Computed values

Within PBEsol, Ni₃Mn₃Ga₂ (space group Pmmm, #47) (remark: not the ground state) is found to have a V/N of 11.8 A^3/atom.